According to r²SCAN, orthorhombic titanium molybdenum silicide Ti₃MoSi₄ (Pmmm) (+1.5% biaxial strain in the (001) plane) has a volume per atom of 15 Å³ per atom.
At the vdW-DF3-opt2 level, triclinic C₁₂H₁₈Cd₂Cl₄N₆Te₂ (P-1) (remark: doubtful) shows an orientationally averaged effective hole mass (harmonic average) of 1.602 m_e.
According to r²SCAN, Ba2PdTe (R-3m) has a bulk modulus B0 of 30 GPa.
At the r²SCAN level, tetragonal Ta-Pd-Al compound TaPd₆Al (P4/mmm) shows a volume per atom of 15 Å³ per atom.
At the HSE level, rhombohedral La-Zn-Al compound La₄Zn₂Al (R-3m) shows a density of electronic states g(E) within roughly 0.2 eV on either side of the Fermi level of 0.850 states/eV per atom.
According to HISS, tetragonal Mn-Ru-Pb compound MnRu₄Pb₃ (I4/mmm) (+1.6% biaxial strain in the (001) plane) has a calculated energy gap of 0.0 eV.
At the SevenNet-l3i5 (machine-learned potential) level, monoclinic GaIn₃P₂Sb₂ (Pm) shows a volume per atom of 30 Å³ per atom.
According to optB88-vdW, Ba3FeTa2O9 (P-3m1) (+3% biaxial strain in the (0001) plane) has a calculated energy gap of 0.0 eV.
According to PET-MAD-S 1.6 (machine-learned potential), monoclinic zirconium titanium molybdenum carbide Zr₂Ti₂MoC₄ (Cm) (-1.5% biaxial strain in the (001) plane) has an energy difference ΔE with respect to the unstrained lattice of 8.103 meV per atom and a ⟨σ∥⟩ (tension positive) of -7.060 GPa.
At the HISS level, rhombohedral dysprosium rubidium selenide DyRbSe₂ (R-3m) shows a largest atomic spin magnetic moment of 4.853 μB.
At the HSE06+BSE level, monoclinic Br₂GeH₂ (C2/m) (on the lattice of GeH2Cl2) shows a n at 589 nm including e–h interaction of 2.599.
At the vdW-DF2 level, rhombohedral cadmium zinc sulfide Cd₄ZnS₅ (R3m) (+1.6% biaxial strain in the (0001) plane) shows an orientationally averaged effective hole mass (harmonic average) of 0.320 m_e.